{"formula": "Si(111) fully capped with H on top Si sites, 5.2 nm⁻² of which have been exchanged for Br", "case": "one impact of a neutral 25 eV Ar atom, incident along the normal, aimed at a point 0.1 Å from the highest Si atom, on a line that passes 0.11 Å from H 1.5 Å above the top and 0.10 Å from Si at the top, slab at 0 K, at the moment of the greatest force on the projectile", "xc": "r²SCAN", "remark": "not checked against measurements; one trajectory, not a mean", "potential energy V (zero for the slab at rest with the projectile far away) [eV]": 7.28}
{"formula": "(0001)-oriented beta-Si3N4 with 6.0 NH2 plus 6.0 NH per nm² of surface", "case": "one impact of a neutral 25 eV Ar atom, incident along the normal, on a line that passes 1.55 Å from H 0.1 Å above the top and 0.40 Å from H 0.8 Å below the top, slab at 0 K, at the moment of the greatest force on the projectile", "xc": "RPBE on r2SCAN geometries", "remark": "not checked against measurements; one trajectory, not a mean", "potential energy V (zero for the slab at rest with the projectile far away) [eV]": 11.21}